Calculated properties

With HSE06, we obtain for MnRuNiAl (#216) (remark: without LO-TO splitting) a highest zone-center phonon of 301 cm⁻¹.
Calculations on TiCuAl4 (#123) with MACE-MPA-0 (machine-learned potential) (remark: without LO-TO splitting) yield a highest zone-center phonon of 284 cm⁻¹.
With PBEsol, we obtain for Ag2Cu2TiTe4 (#121) (+1.5% biaxial strain in (001), no Poisson relaxation) (remark: without LO-TO splitting) a highest zone-center phonon of 267 cm⁻¹.
With PET-OMat-S (machine-learned potential), we obtain for YZr5Al4 (P4/mmm) (remark: without LO-TO splitting) a highest zone-center phonon of 284 cm⁻¹.
With SevenNet-0 (machine-learned potential), we obtain for In2SbGaAlAs5 (Cm) (remark: without LO-TO splitting) a highest zone-center phonon of 293 cm⁻¹.
Calculations on ordered Cd0.25Zn0.75Se0.75Te0.25 (#156) with PET-MAD-S 1.6 (machine-learned potential) (remark: without LO-TO splitting) yield a highest zone-center phonon of 225 cm⁻¹.
Calculations on ScHf2Rh3 (#123) with PBEsol (remark: without LO-TO splitting) yield a highest zone-center phonon of 239 cm⁻¹.
Calculations on Na2CaSiSe4 (#121) with N12 (remark: without LO-TO splitting) yield a highest zone-center phonon of 407 cm⁻¹.